According to OFR2, Au1 Sn1 (R$\bar{3}$m) has a DOS within ~0.2 eV of E$_F$ of 0.427 states/eV per atom, an average band velocity magnitude at E$_F$ of 13.48 10⁵ m/s and a structural energy difference relative to the P63/mmc form of 37.00 meV atom⁻¹.
According to DFT-PBEsol, Co2NiCu (P21/m) has a DOS within ~0.2 eV of E$_F$ of 1.034 states/eV per atom, a spin polarisation near the Fermi level of -67.49 %, a Voigt–Reuss–Hill shear modulus of 98.52 GPa, an aggregate Young's modulus Y (VRH) of 256.7 GPa, a largest local magnetic moment (spin contribution) of 1.654 μ_B and a ν$_{VRH}$ of 0.303.
At the WC level, lead dioxide (I4$_1$/amd) ((100) biaxial strain, ε = +3%) shows a DOS within ~0.2 eV of E$_F$ of 0.741 states/eV per atom, a strain-induced change in total energy of 15.59 meV atom⁻¹ and a half-trace of the in-plane stress tensor (compression negative) of 4.347 GPa.
At the HSE03 level, Al1 Ca1 Cl6 (Fm$\bar{3}$m) shows a DOS within ~0.2 eV of E$_F$ of 1.009 states/eV per atom.
According to DFT-PBEsol, cobalt digermanide (I4/mmm) has a DOS within ~0.2 eV of E$_F$ of 0.577 states/eV per atom, an average band velocity magnitude at E$_F$ of 4.932 10⁵ m/s, a Voigt–Reuss–Hill shear modulus of 30.91 GPa, an aggregate Young's modulus Y (VRH) of 86.17 GPa, a structural energy difference relative to the I4/mcm form of 324.3 meV atom⁻¹ and a ν$_{VRH}$ of 0.394.
According to rev-vdW-DF2, iridium monoboride (Cmcm) ((010) biaxial strain, ε = +1.5%) has a DOS within ~0.2 eV of E$_F$ of 0.111 states/eV per atom.
According to rev-vdW-DF2, Co1 Ge1 O2 (Cm) (using the MnGeO$_2$ cell parameters) has a DOS within ~0.2 eV of E$_F$ of 0.932 states/eV per atom and a largest local magnetic moment (spin contribution) of 1.941 μ_B.
At the r2SCAN+rVV10 level, Ni4Cd3Al (I4/mmm) shows a DOS within ~0.2 eV of E$_F$ of 0.566 states/eV per atom.
At the DFT-r2SCAN level, Hf3 In1 O1 (Cmcm) ((001) biaxial strain, ε = -3%) shows a DOS within ~0.2 eV of E$_F$ of 0.411 states/eV per atom, a strain-induced change in total energy of 31.88 meV atom⁻¹ and a half-trace of the in-plane stress tensor (compression negative) of -10.44 GPa.
According to DFT-HSE06, CaYLi2Pb2 (P-3m1) (on the lattice of CaYLi2Sn2) has a DOS within ~0.2 eV of E$_F$ of 0.373 states/eV per atom.
At the AM05 level, Pt5 Rh1 (P4/mmm) shows a DOS within ~0.2 eV of E$_F$ of 1.841 states/eV per atom.
At the DFT (LDA) level, Ge2 Ir1 Pt1 Si2 (R$\bar{3}$m) shows a DOS within ~0.2 eV of E$_F$ of 0.216 states/eV per atom.